Calculated properties

compound	space group	method	shear modulus (Hill average) [GPa]	Young's modulus (Hill average) [GPa]	Poisson's ratio (Hill average)	longitudinal speed of sound in a polycrystal [km/s]	transverse speed of sound in a polycrystal [km/s]	elastic Debye temperature [K]
IrNiGe2	Pmc21	PET-OMat-S (machine-learned potential)	61.57	162.4	0.319	4.573	2.357	319.7